Computed values

* P42/mnm MgF2(101) on P63mc BeO(10-10), fit 2: r²SCAN+rVV10 work of separation 1.55 J/m², shortest distance across 1.62 Å, interface dipole -0.00733 eV
* cubic BaZrO3(100)/tetragonal Ba2SnO4(001) interface: r²SCAN+rVV10 work of separation 2.64 J/m², shortest distance across 2.11 Å, interface dipole 1.64 eV
* tetragonal V3B2(110)/cubic In2O3(110) interface: r²SCAN+rVV10 (remark: this method failed a lab check: work of separation) work of separation 4.39 J/m²
* cubic CaF2(110)/monoclinic GdTaO4(001) interface, coincidence cell 3: r²SCAN+rVV10 work of separation 1.18 J/m², shortest distance across 2.21 Å, interface dipole -2.07 eV